Compound  Theory  Remark  Result
Pm-3m SrTiO3(100) covered by F-43m GaP(100), lattice match 2  r2SCAN+rVV10  -  W_sep 1.39 J/m2; shortest interatomic distance across the interface 1.87 Å; potential step due to the interface dipole 0.341 eV
P-4m2 Ga2AsP(100) [zincblende (110)] covered by I-42m Zr3GeO8(101)  r2SCAN+rVV10  -  W_sep 1.07 J/m2; shortest interatomic distance across the interface 1.97 Å; potential step due to the interface dipole -1.34 eV
Pm-3m ThRh3(110) on Pm-3m CsBr(110)  r2SCAN+rVV10  -  shortest interatomic distance across the interface 2.63 Å; potential step due to the interface dipole 2.34 eV
Pmmn RuB2(001) on P-3m1 CaZn2As2(10-11), fit 3  r2SCAN+rVV10  this method failed a lab check: work of separation  W_sep 1.89 J/m2